InAl2P2As (P3m1), on the lattice of GaAl2P2As; HSE06; mean electron effective mass: 0.38 m_e
C3F5AuClN (P2_1/m, monoclinic); MS-B86bl; mean electron effective mass: 2.98 m_e
RbK4LiAs2 (R-3m, rhombohedral); PBEsol; mean electron effective mass: 0.13 m_e
LaNbS4 (I4_1/a, tetragonal); r2SCAN (remark: doubtful); mean electron effective mass: 1.82 m_e
BaZrPb2O6 (P4mm, tetragonal); PBEsol; mean electron effective mass: 0.22 m_e
Mg4ZnCdO6 (C2, monoclinic), uniaxially strained by +2% along [010], zero transverse strain; HSE06; mean electron effective mass: 0.30 m_e
C18H12 (C2/c); rVV10; mean electron effective mass: 1.29 m_e
CaPdO3 (P63/mmc), at 8 GPa; r2SCAN-L; mean electron effective mass: 0.87 m_e
C2H6N10O2 (P-1, triclinic), (001) in-plane biaxial strain of +2%; optB86b-vdW (remark: doubtful); mean electron effective mass: 3.90 m_e
MgHCl (P6_3/mmc, hexagonal), biaxially strained by +2.25% in the (11-20) plane, cell otherwise fixed; LDA; mean electron effective mass: 0.38 m_e
brookite titanium dioxide (Pbca, orthorhombic), [010], [001] shear strain component = +2.25%; PBEsol; mean electron effective mass: 1.53 m_e; vs measured: unstrained TiO2 (anatase, I41/amd): electron mass 1 m_e (approximate)
C10H10Cl2N2Pd (C2/m, monoclinic); r2SCAN+SOC (remark: doubtful); mean electron effective mass: 2.26 m_e
Sr4MgS5 (I4/mmm, tetragonal); TASK; mean electron effective mass: 0.46 m_e
ordered Sc0.6Ga0.4N (I-4m2, tetragonal); r2SCAN; mean electron effective mass: 0.85 m_e
NaAg3HfTe4 (P-43m, cubic); PBEsol; mean electron effective mass: 0.57 m_e
Ti3Pt3Ge2Si (Imm2, orthorhombic), biaxially strained by +1.6% in the (001) plane, cell otherwise fixed; PBEsol (remark: doubtful); mean electron effective mass: 0.54 m_e